an optimally tuned hybrid (PBE-based, with a spin-orbit correction) gives Mg3 N4 W1 (space group Pmn2₁, no. 31) a theoretical band gap indirectness (E_dir − E_g) from the optimally tuned hybrid of 0.11 eV.
r2SCAN predicts that the Heᵢ defect in Hf4 N5 Nb1 (space group I4/m, no. 87) has an E_bind (single He interstitial) of -4.24 eV, a volume occupied by a single inserted He atom of 6.5 Å^3 and a He-induced change in net cell magnetic moment (one atom added) of 0.00 Bohr magnetons.
Experiment gives CdS (hexagonal, P63mc) a bulk modulus of 59 GPa (polycrystal, 293 K). r2SCAN predicts that zinc-blende CdS (space group F-43m) has a bulk modulus B of 60 GPa.
r2SCAN predicts that Pd2 Th1 Y1 (102) (space group Amm2, no. 38) (slab: large) has a ΔE_H* (r2SCAN) of -1.149 eV.
HSE06 gives Al2 Ba1 Se2 Te2 (space group Cccm, no. 66) a theoretical E_g (direct) of 3.38 eV and a bandgap calculated with spin–orbit coupling (SOC) of 2.78 eV.
r2SCAN predicts that As1 Cu3 Te4 (space group I-42m, no. 121) has a mass density of 6.08 g/cm³, a decomposition energy (negative if stable) of 7 meV/atom, a cohesive energy (E_coh) of 3.02 eV per atom and a DOS at E_F of 0.29 per eV per atom.
r2SCAN gives Ga1 P1 an ionisation energy of a hydrogen-like donor of 37.8 meV, an effective donor Bohr radius a_D of 16.4 Å and a static dielectric constant for point-charge screening of 11.4.
r2SCAN gives the (210) surface of Ti6AlSb (space group Pm-3) an E_surf of 1.75 J/m^2.
r2SCAN predicts that Mg1 O40 Si8 Zn15 (111) (space group P1, no. 1) (remark: may be polar) has an E_surf of 1.05 J/m^2.
RPBE gives Ba1 Pt1 Sn3 (space group I4mm, no. 107) (remark: +0.67 eV on another face) an O adsorption energy minus CO adsorption energy (RPBE) of 1.10 eV.
r2SCAN gives Al2 Ca5 O14 Si3 (110) (space group P1, no. 1) an E_surf of 1.19 J/m^2.
r2SCAN predicts that SrNi2Ir3 (space group P6/mmm) has a bulk modulus B of 195 GPa.
the study of adsorption in HSE06+D4 (starting from r2SCAN+rVV10's structures) predicts that Ag1 In1 Te4 Zn2 (102) (space group I-42m, no. 121) has a ΔE_ads(CO) at the HSE06-D4 level of -0.33 eV.
HSE06 gives ordered ZnTe₀.₇₅Se₀.₂₅ (space group Pmm2, no. 25) a theoretical E_gap of 2.05 eV.
r2SCAN gives Sb3 Te6 Y1 (space group P2₁/m, no. 11) a V/N of 34.6 A^3/atom.
r2SCAN predicts that Al1 Pr2 Zn1 (space group P4/mmm, no. 123) (remark: 4f moments left out) has a total magnetic moment per atom of 0.00 μB/atom.
r2SCAN gives In5 Ir1 Sc1 (space group P4/mmm, no. 123) a V/N of 21.9 A^3/atom.
r2SCAN gives the Brᵢ defect in Au3 Ca1 Ga3 (space group P2₁/m, no. 11) a Br-induced change in net cell magnetic moment (one atom added) of 0.00 Bohr magnetons.
r2SCAN predicts that Ni2 O5 P1 (101) (space group Pnma, no. 62) has an E_surf of 1.13 J/m^2.
r2SCAN gives Mo2 O8 Zr1 (11-1) (space group C2/c, no. 15) an E_surf of 0.61 J/m^2.
r2SCAN gives V12RhGe3 (space group Pmmm) a total magnetic moment per atom of 0.00 μB/atom.
r2SCAN gives Ge1 La1 (010) (space group Pnma, no. 62) an E_surf of 0.80 J/m^2.
r2SCAN predicts that the Heᵢ defect in C2 Ta1 Ti2 (space group C2/c, no. 15) has an E_bind (single He interstitial) of -2.90 eV, a volume occupied by a single inserted He atom of 4.5 Å^3 and a He-induced change in net cell magnetic moment (one atom added) of 0.00 Bohr magnetons.
PBEsol gives C2 Cr1 Sc1 (space group Pnma, no. 62) a mass density of 4.99 g/cm³, a decomposition energy (negative if stable) of 99 meV/atom and a DOS at E_F of 0.56 per eV per atom.